* monoclinic C6H8O4Zn (space group P2/c): r²SCAN+rVV10 Zn 3d orbital occupancy per atom 9.9, zinc 3d band centre (filled states only, valence band top at zero) -3.78 eV, H 1s orbital occupancy per atom 0.7, hydrogen 1s band centre (filled states only, valence band top at zero) -4.00 eV, C 2p orbital occupancy per atom 2.7, carbon 2p band centre (filled states only, valence band top at zero) -4.11 eV
* orthorhombic CsCu3Er2S5 (space group Cmcm): DFT-r2SCAN Cs 5p orbital occupancy per atom 6.0, cesium 5p band centre (filled states only, valence band top at zero) -8.49 eV, Er 5d orbital occupancy per atom 2.0, Cu 3d orbital occupancy per atom 9.7, copper 3d band centre (filled states only, valence band top at zero) -1.92 eV, S 3p orbital occupancy per atom 4.9